Simulation summary

Formula, Space group, System, measured, Method, Remark, Theoretical band gap [eV]
BrCa2FeO3, "P4/nmm, no. 129", -, -, HSE06+D3(BJ), not the ground state; doubtful, 1.27
Pt7Cu, Fm-3m, at 5 GPa, -, rSCAN, -, 0.00
MgCd4O5, I4/m, -1% uniaxial strain along [100], -, PBEsol, -, 0.00
NaGaAsH, P63mc, -, -, HSE06, -, 2.15
BaCrO6SnSr, "F-43m, no. 216", +3% isotropic strain within the (001) plane, -, MS0, -, 0.00
CGe5Si10, "P3m1, no. 156", -1% isotropic strain within the (0001) plane, -, HSE06, -, 0.00
AuCo2Hf2, "P4/mbm, no. 127", -, -, AM05, -, 0.00
C14H8Fe2N6O4S4, "P-1, no. 2", at p = 8 GPa, -, rVV10, -, 0.57
C3Hf3MoN, "Amm2, no. 38", -, -, MN12-SX, -, 0.00
CsCaBiBr6, P-31m, -, -, HSE06, -, 1.80
Bi4SSeTe4, "P2/m, no. 10", -, -, evGW@r2SCAN, -, 0.70
GeIr8, "I4/mmm, no. 139", +3% isotropic strain within the (110) plane, -, vdW-DF-cx, -, 0.00
PdAs2O6, P-31m, +1% biaxial strain in the (10-10) plane, -, AM05, -, 0.00
cadmium(II) sulfide, "P42/mnm, no. 136", -, "CdS (phase not stated): band gap 2.43 eV (298 K, direct, bulk value)", DD-r2SCANH, -, 2.73
C2Si3Sn, "P3m1, no. 156", "+1.5% equibiaxial strain in (0001), other strain components zero", -, HSE06, -, 0.00
Al8Cu, "I4/mmm, no. 139", with the lattice vectors of NbAl8, -, LDA+SOC, -, 0.00